Q: What does TASK give for Ac₂SeTeCl₂ [P3̄m1, trigonal]?
A: The computed lowest direct bandgap is 2.278 eV.

Q: What does evGW0@r²SCAN give for carbon dioxide (CO₂) [P4₂/mnm, tetragonal]?
A: The computed lowest direct bandgap is 11.65 eV.

Task: estimate the QSGW result for 3R-YCuO₂.
Answer: computed lowest direct bandgap 5.567 eV

Q: What does HSE06 give for TiSnPt2S8 [C2/m]?
A: The computed lowest direct bandgap is 1.480 eV.